Zr2CO (R-3m, no. 166), (10-14) slab
functional: r²SCAN
WF: 2.15 eV

Ti3ZnO (Cmcm, no. 63), (130) slab
functional: r²SCAN
WF: 3.86 eV

Mg2CuZn3 (P63/mmc, no. 194), (11-22) slab
functional: r²SCAN
WF: 4.19 eV

HfTi2N3 (P-3m1, no. 164), (10-12) slab
functional: r²SCAN
WF: 2.46 eV

Gd2RhAg (P4/mmm, no. 123), (110) slab
functional: r²SCAN
WF: 3.22 eV

WCo2Rh (Cmcm), (010) surface
functional: r²SCAN
WF: 4.82 eV

ReIr4 (I4/m, no. 87), (231) slab
functional: r²SCAN
WF: 5.11 eV

NiS (P42/m, no. 84), (100) slab, no spin
functional: r²SCAN
WF: 5.39 eV

MnW6O12 (R-3, no. 148), (4-1-32) slab
functional: r²SCAN
WF: 4.87 eV

La2Ni2Se (P63/mmc, no. 194), (10-13) slab
functional: r²SCAN
WF: 3.06 eV

Ni2TaSi (P63/mmc), (11-22) surface, no spin
functional: PBEsol
WF: 4.66 eV

Ti2GaGeC (P21/m, no. 11), (10-1) slab
functional: r²SCAN
WF: 4.03 eV

Co3Si (Cmcm, no. 63), (001) slab
functional: r²SCAN
WF: 4.84 eV

La3Si2O (C2/c, no. 15), (111) slab
functional: r²SCAN
WF: 2.41 eV

PtCu2Zn (P4/mmm, no. 123), (111) slab
functional: r2SCAN+rVV10
WF: 5.00 eV

Ta3Mo2Si2N8 (P63/mmc), (0001) surface
functional: r²SCAN
WF: 5.36 eV

BaPdZn (P4/nmm, no. 129), (001) slab
functional: PBEsol
WF: 2.08 eV

Zr3Ni (Pnma, no. 62), (010) slab, no spin
functional: r²SCAN
WF: 2.99 eV

MnFe4Ga (P-1, no. 2), (01-2) slab
functional: r²SCAN
WF: 3.96 eV

ZrFe3 (R-3m, no. 166), (11-26) slab
functional: r²SCAN
WF: 3.96 eV

PtCr2O6 (P42/mnm), (101) surface
functional: r²SCAN
WF: 6.35 eV

Zr2N (P42/mnm, no. 136), (221) slab
functional: r²SCAN
WF: 3.15 eV

LaNiPdP2 (P4/nmm, no. 129), (111) slab, no spin
functional: r²SCAN
WF: 3.90 eV

HfZrPd2Au4 (P2/c, no. 13), (101) slab
functional: r²SCAN
WF: 4.62 eV